First-principles data

PBEsol+DMFT at 600 K with a fixed double counting gives TiVN2 [I41/amd] a proportion of states on the magnetic ions at the poorer edge of the DMFT band gap, defined as 0 if the gap is absent or set by a broad band of 0.00 %.
HSE06 predicts that HgLiNaO2 [No. 66] has a calculated direct band gap of 4.26 eV.
HSE06 predicts that MgN2O4Zr3 [No. 1] has a calculated direct band gap of 4.18 eV and a calculated E_g^SOC of 4.08 eV.
r²SCAN predicts that Gd3In5O12 [P-3m1] has a max. atomic moment of 6.87 μB, a saturation magnetic polarisation J_s of 0.00 T and an energy advantage of parallel spin alignment over the best alternative arrangement of -4 meV per magnetic atom.